First-principles data

DFT-r2SCAN predicts that Ag2AlGaSe4 in No. 82 (under biaxial strain of +0.8% in the (001) plane) has a mh* (harmonic average over directions) of 0.387 m₀, an E_strain of 0.479 meV per atom and a mean in-plane stress σ∥ (positive = tensile) of 0.400 GPa.